Calculated properties

compound & case & functional & remark & result \\
\hline
gaseous MoO2(OiPr) & name: isopropoxodioxomolybdenum & ωB97X-D3(BJ) & - & q_Hirshfeld(Mo) 0.86 e; charge from Hirshfeld population analysis on each terminal O bound to the central Mo -0.38 e; Hirshfeld charge on the isopropoxide ligand -0.10 e; Hirshfeld ρ_s(Mo) 0.93; Hirshfeld spin population of each monatomic O ligand on the central Mo 0.02; Hirshfeld spin population of the OiPr group 0.01 \\
gaseous MoSF⁺ & triplet, cation of: fluorosulfidomolybdenum & ωB97X-D3(BJ) & - & q_Hirshfeld(Mo) 1.06 e; q_Hirshfeld(S) 0.11 e; q_Hirshfeld(F) -0.17 e; Hirshfeld ρ_s(Mo) 2.12; Hirshfeld ρ_s(S) -0.21; Hirshfeld ρ_s(F) 0.08 \\
gaseous Mo(EtCp)2⁺ & quartet, cation of: bis(ethylcyclopentadienyl)molybdenum & ωB97X-D3(BJ) & - & q_Hirshfeld(Mo) 0.59 e; Hirshfeld charge on each ethylcyclopentadienyl ligand 0.21 e; Hirshfeld ρ_s(Mo) 2.57; Hirshfeld spin population on each ethylcyclopentadienyl ligand 0.21 \\
gaseous Mo(CO)4(PH3)⁺ & doublet, cation of: tetracarbonyl(phosphine)molybdenum & ωB97X-D3(BJ) & - & q_Hirshfeld(Mo) 0.40 e; lowest Hirshfeld charge on any carbonyl ligand 0.05 e; highest Hirshfeld charge on any carbonyl ligand 0.10 e; Hirshfeld charge of the phosphine ligand 0.33 e; Hirshfeld ρ_s(Mo) 0.74; lowest spin population on any one carbonyl ligand from Hirshfeld analysis 0.01 \\
gaseous MoF2(OH) & name: difluoro(hydroxo)molybdenum & ωB97X-D3(BJ) & - & q_Hirshfeld(Mo) 0.77 e; Hirshfeld net atomic charge on each fluorine -0.29 e; Hirshfeld (stockholder) charge of coordinated OH -0.19 e; Hirshfeld ρ_s(Mo) 2.73; integrated spin density on each F atom (Hirshfeld partitioning) 0.09; integrated spin density on the OH ligand (Hirshfeld partitioning) 0.09 \\
gaseous Mo(O)HCl & name: chlorohydridooxomolybdenum & ωB97X-D3(BJ) & - & q_Hirshfeld(Mo) 0.69 e; q_Hirshfeld(O) -0.31 e; q_Hirshfeld(H) -0.15 e; q_Hirshfeld(Cl) -0.23 e; Hirshfeld ρ_s(Mo) 1.96; Hirshfeld ρ_s(O) -0.05 \\
gaseous MoCp2Br2⁺ & doublet, cation of: dibromobis(cyclopentadienyl)molybdenum & ωB97X-D3(BJ) & - & q_Hirshfeld(Mo) 0.57 e; Hirshfeld partial charge on each cyclopentadienyl group 0.36 e; Hirshfeld net atomic charge on each bromine -0.15 e; Hirshfeld ρ_s(Mo) 0.76; Hirshfeld spin population on each cyclopentadienyl ligand 0.01; integrated spin density on each Br atom (Hirshfeld partitioning) 0.10 \\
gaseous MoF4(OH)⁺ & singlet, cation of: tetrafluoro(hydroxo)molybdenum & ωB97X-D3(BJ) & a structure keeps a stray imaginary mode & q_Hirshfeld(Mo) 1.33 e; Hirshfeld net atomic charge on each fluorine -0.12 e; Hirshfeld (stockholder) charge of coordinated OH 0.13 e \\